Simulation summary

We ran r²SCAN on garnet-type Ga₃Na₃Te₂O₁₂ and found that its Bader volume averaged over Na sites is 7.8 Å3, its Bader volume averaged over Ga sites is 8.8 Å3, its Bader volume averaged over Te sites is 8.3 Å3 and its Bader volume averaged over O sites is 14.2 Å3.
When rhombohedral BiTlLiRb (#160) is calculated with r²SCAN+rVV10, the Bader volume averaged over Rb sites is 32.7 Å3, the Bader volume averaged over Li sites is 4.4 Å3, the Bader volume averaged over Tl sites is 42.5 Å3 and the Bader volume averaged over Bi sites is 57.8 Å3.
We ran r²SCAN+rVV10 on trigonal Mn₃Se₂S₄ (#156) and found that its Bader volume averaged over Mn sites is 9.3 Å3, its Bader volume averaged over Se sites is 25.5 Å3 and its Bader volume averaged over S sites is 23.4 Å3.
We ran r²SCAN on orthorhombic AuLa (#63) and found that its Bader volume averaged over La sites is 23.7 Å3 and its Bader volume averaged over Au sites is 31.8 Å3.
We ran r²SCAN on Ho8CoIn3 (P63mc) and found that its Bader volume averaged over Ho sites is 20.8 Å3, its Bader volume averaged over Co sites is 31.0 Å3 and its Bader volume averaged over In sites is 39.9 Å3.
When orthorhombic PdRu₃Ti₄ (#47) is calculated with r²SCAN, the Bader volume averaged over Ti sites is 9.4 Å3, the Bader volume averaged over Ru sites is 20.1 Å3 and the Bader volume averaged over Pd sites is 19.6 Å3.
When tetragonal SrO₂ (strontium peroxide) (#136) is calculated with r²SCAN, the Bader volume averaged over Sr sites is 16.7 Å3 and the Bader volume averaged over O sites is 14.5 Å3.
When orthorhombic SrCs₂Cl₄ (#55) is calculated with r²SCAN+rVV10, the Bader volume averaged over Cs sites is 37.7 Å3, the Bader volume averaged over Sr sites is 19.3 Å3 and the Bader volume averaged over Cl sites is 37.4 Å3.
We ran r²SCAN+rVV10 on triclinic CuFrCl₆ (#2) and found that its Bader volume averaged over Fr sites is 40.0 Å3, its Bader volume averaged over Cu sites is 11.8 Å3 and its Bader volume averaged over Cl sites is 30.4 Å3.
We ran r²SCAN+rVV10 on Ba4OCl6 (P63mc) and found that its Bader volume averaged over Ba sites is 26.1 Å3, its Bader volume averaged over O sites is 16.4 Å3 and its Bader volume averaged over Cl sites is 32.5 Å3.
We ran r²SCAN on orthorhombic InCuY₂S₄ (#63) and found that its Bader volume averaged over Y sites is 14.5 Å3, its Bader volume averaged over Cu sites is 13.2 Å3, its Bader volume averaged over In sites is 26.7 Å3 and its Bader volume averaged over S sites is 28.3 Å3.
When Ni2Ti3V(PO4)6 (P1) is calculated with r²SCAN+U, the Bader volume averaged over Ni sites is 10.4 Å3, the Bader volume averaged over Ti sites is 7.2 Å3, the Bader volume averaged over V sites is 7.8 Å3, the Bader volume averaged over P sites is 2.8 Å3 and the Bader volume averaged over O sites is 15.0 Å3.
When AgTaNbS4 (P3m1) is calculated with r²SCAN+rVV10, the Bader volume averaged over Ag sites is 19.4 Å3, the Bader volume averaged over Ta sites is 12.9 Å3, the Bader volume averaged over Nb sites is 13.0 Å3 and the Bader volume averaged over S sites is 21.4 Å3.
We ran r²SCAN on trigonal Al₇Ga₄Ag (#164) and found that its Bader volume averaged over Ag sites is 19.1 Å3, its Bader volume averaged over Ga sites is 18.7 Å3 and its Bader volume averaged over Al sites is 14.7 Å3.
We ran r²SCAN+rVV10 on monoclinic Ba₂C₂At (#15) and found that its Bader volume averaged over Ba sites is 29.5 Å3, its Bader volume averaged over C sites is 19.9 Å3 and its Bader volume averaged over At sites is 55.3 Å3.
When orthorhombic Ga₄Pd₄La₃ (#71) is calculated with r²SCAN, the Bader volume averaged over La sites is 22.6 Å3, the Bader volume averaged over Pd sites is 23.0 Å3 and the Bader volume averaged over Ga sites is 19.2 Å3.